At the DFT (r2SCAN) level, Sc3Au4Zn2Ga2 (P-3m1) shows a width of hyperbolic range of 0.00 eV and a mean interband ε2 from 800 to 2500 nm of 40.

At the DFT (r2SCAN) level, La2RhAu3Al4 (P-4m2) shows a width of hyperbolic range of 0.00 eV and a mean interband ε2 from 800 to 2500 nm of 36.